Simulation summary

Within r2SCAN+rVV10, the band of the wag of NH2 bonded to Mo (one mode per cell) at the reacting site after the step O-MoOCl3* + NH3 → O-MoOCl2(NH2)* + HCl (earlier: MoOCl4 binds at O-H and loses Cl as HCl) on hydroxylated (101) face of α-cristobalite SiO2 with 4.9 OH nm⁻² present as single silanols (1.6 nm² cell) (remark: not checked against measurements; the product may have lower forms) is found to have a surface-normal component of the infrared intensity per cell of 0.2 km/mol.
Within rev-vdW-DF2, the band of the antisymmetric deformation of CH3 bonded to C (mixed with the antisymmetric deformation of CH3 bonded to N; scissor of CH2 bonded to C and N; 7 modes per cell) at the reacting site after the step N-H* + Hf(NEtMe)4 → N-Hf(NEtMe)3* + HNEtMe on Si(100)-(2×1), with one NH2 and one H on each dimer, and every NH2 on the same side of the row (1.2 nm² cell) (remark: not checked against measurements; the product may have lower forms) is found to have a surface-normal component of the infrared intensity per cell of 7.0 km/mol.
Within DFT (PBEsol), the band of the antisymmetric W-O stretch of O bonded to Mo and two W (one mode per cell) at the reacting site after the step MoO2Cl2 → MoO2Cl* + Cl* on bare tungsten (110) substrate (1.1 nm² cell) (remark: not checked against measurements; the product may have lower forms) is found to have a surface-normal component of the infrared intensity per cell of 0.6 km/mol.
Within r2SCAN+rVV10, the band of the antisymmetric Si-F stretch of F bonded to Mo and Si (one mode per cell) at the reacting site before the step F* + SiF3* → SiF4 (earlier: SiF4 dissociates at its bond to F) on bare molybdenum (110) substrate (1.1 nm² cell) (remark: not checked against measurements) is found to have a surface-normal component of the infrared intensity per cell of 4.5 km/mol.
Within r2SCAN+rVV10, the band of the wag of NH2 bonded to two Si (one mode per cell) at the reacting site before the step N-MoF5* + NH3 → N-MoF4(NH2)* + HF (earlier: MoF6 binds at N-H and loses F as HF; one surface proton had also moved) on β-Si3N4(0001) surface terminated with 6.0 NH2 and 6.0 NH per nm² (1.5 nm² cell) (remark: not checked against measurements) is found to have a surface-normal component of the infrared intensity per cell of 20 km/mol.
The band of the in-plane vibration of H bonded to three Ru (mixed with the bend of NH bonded to three Ru; 2 modes per cell) at the reacting site after the step NH2* → NH* + H* (earlier: NH2 is adsorbed alone) on bare ruthenium (0001) substrate (1.0 nm² cell) was studied in r2SCAN+rVV10 (remark: not checked against measurements; the product may have lower forms), where its surface-normal component of the infrared intensity per cell equals 0.0 km/mol.
Within rev-vdW-DF2, the band of the antisymmetric N-C stretch of CH3 bonded to N (mixed with the rock of CH3 bonded to N; the lower in wavenumber of 2 such; one mode per cell) at the reacting site after the step SiMe3(NMe2) → SiMe3* + NMe2* on bare rhodium (111) substrate (1.0 nm² cell) (remark: not checked against measurements; the product may have lower forms) is found to have a surface-normal component of the infrared intensity per cell of 0.0 km/mol.
The band of the bend of OH bonded to Ga and In (mixed with the bend of OH bonded to two Zn; the 3rd highest in wavenumber of 4 such; one mode per cell) at the reacting site before the step O-H* + O-WF5* → (O)2WF4* + HF (earlier: WF6 binds at O-H and loses F as HF) on amorphous InGaZnO4 with 6.9 OH per nm² (1.2 nm² cell) was studied in r2SCAN+rVV10 (remark: not checked against measurements; one small patch, and a learned potential made the glass), where its surface-normal component of the infrared intensity per cell equals 0.6 km/mol.
Within DFT (PBEsol), the band of the rock of CH3 bonded to N (mixed with the rock of CH3 bonded to C; the higher in wavenumber of 2 such; 3 modes per cell) at the reacting site after the step Si-H* + Hf(NEtMe)4 → Si-Hf(NEtMe)3* + HNEtMe on H-terminated Si0.5Ge0.5(100)-(2×1) (one H per dimer atom) (1.2 nm² cell) (remark: not checked against measurements; one random arrangement of the alloy; the product may have lower forms; rough, from few k-points) is found to have an in-plane IR intensity per cell (x + y) of 190 km/mol.
The band of the antisymmetric Al-N stretch of NH bonded to three Al (one mode per cell) at the reacting site before the step O-H* + HfCl4 → O-HfCl3* + HCl on AlN(10-10), with one OH on each top Al and one H on each top N (0.9 nm² cell) was studied in rev-vdW-DF2 (remark: not checked against measurements; less sure, as it couples to atoms that were held), where its surface-normal component of the infrared intensity per cell equals 1.1 km/mol.
The band of the skeletal bend at C bonded to two C, Co and N (the 3rd highest in wavenumber of 3 such; one mode per cell) at the reacting site after the step aniline → NHPh* + H* (aniline dissociates at a bond to H) on bare Co(0001) (0.8 nm² cell) was studied in rev-vdW-DF2 (remark: not checked against measurements; the product may have lower forms), where its surface-normal component of the infrared intensity per cell equals 0.7 km/mol.
The band of the twist of CH2 bonded to two C (one mode per cell) at the reacting site after the step O-H* + Si(nPr)Cl3 → O-Si(nPr)Cl2* + HCl on hydroxylated α-Al2O3(0001) surface with 15.3 bridging OH groups per nm² (1.4 nm² cell) was studied in DFT (PBEsol) (remark: not checked against measurements; the product may have lower forms), where its surface-normal component of the infrared intensity per cell equals 0.0 km/mol.